[PBEsol on r2SCAN+rVV10 geometries] Sc substituting for Li at a (112̄0)-oriented 180° domain wall in R3c LiNbO₃, Y-wall geometry, charge state +2, defect at (0.25, 0.25, 0.25) in the paraelectric parent's rhombohedral setting, one defect per 82 Å² of wall area (remark: not checked against measurements): barrier to domain-wall motion in the defect-free reference, same wall area = 0.172 eV
[DFT (LDA)] polar orthorhombic ZrO₂ (space group 29) with cation-site Lu at 6.25% and compensating O vacancies on 1.56% of the O sublattice, (001) film, -2% biaxial strain, Zr₃₀Lu₂O₆₃ SQS cell, single domain, axis 1 = long axis, axis 3 ∥ P (fluorite reference) (remark: not checked against measurements; functionals disagree widely): effective thin-film piezoelectric coefficient d33,f (substrate-clamped, along the surface normal) = -2.42 pm/V
[RPBE + Boltzmann transport with electron-phonon scattering] B2 RhAl (remark: the same calculation in r2SCAN missed its lab check on Hall coefficients for a constant mean free path): ordinary low-field Hall coefficient RH at 295 K (negative for electrons) = 2.28 ×10⁻¹⁰ m³/C, Hall mobility limited by electron-phonon scattering at T = 295 K = 47 cm² V⁻¹ s⁻¹
[LAK on r2SCAN geometries] amorphous In-Zn oxide (In:Zn = 1:2), Zn atom (bonded to 5 O; 3.64 Å from the defect) at an O vacancy holding one H (charge -1; as H on metal; the missing O was bonded to 2 In and 2 Zn; nearest metals Zn at 1.9 Å, Zn at 2.0 Å, In at 2.2 Å, In at 2.4 Å and Zn at 3.3 Å) (remark: such values missed their lab check; a learned potential made the glass; it may ionize in a larger cell; metals trap two of the electrons, and in HSE06 such forms are almost never as stable as charge +1): C_Q (e²qQ/h) of ⁶⁷Zn = -23.8 MHz